r2SCAN+rVV10 run on bare rutile TiO2(110), top Ti atom (originally bonded to 5 O) carrying 3 HCOO (the surface has 3 H on its O atoms), 1.15 nm² cell (remark: a state may be metastable; sensitive to the slab's thickness) finished: atoms-in-molecules (AIM) Bader charge of Ti = 2.36 e, net Bader charge of all ligands = -1.99 e, outward movement of the Ti atom = 1.64 angstrom, minimum bond length of the Ti atom to the surface = 1.89 angstrom, number of remaining Ti–surface bonds = 3
ωB97M-V//ωB97X-D3(BJ) run on gaseous HfMeCl2, name: dichloro(methyl)hafnium (remark: not checked against measurements) finished: vertical ionisation energy (VIE) = 7.64 eV, AIE = 7.26 eV, vertical electron affinity (VEA) = 0.99 eV, electron affinity (adiabatic) = 1.03 eV, vertical detachment energy (VDE) of the anion = 1.12 eV
RPBE//rev-vdW-DF2 run on Ti(HBr)NBr₂* dissociation into TiNBr₂* and HBr* on the N/Ti-terminated TiN(100) surface (remark: a bond is so stretched that an adsorbate may be little more than its pieces; freeing the products takes more than this barrier; a reactant or product has no intact minimum; the top lies below the separated reactants or products) finished: activation energy from the adsorbed reactant = -0.05 eV
HSE06 run on interstitial H near the Si(001)/Si₃N₄ interface, 0.3 Å into the Si from interface 2, bonded to 1 N at charge +1, bonded to 1 Si at charge -1, Fermi level at the VBM of Si, against H2 molecules (remark: one site in one model; the H stays a proton, with its electrons on the stack's own atoms; not checked against measurements) finished: ΔH_f (q = 0) = 0.46 eV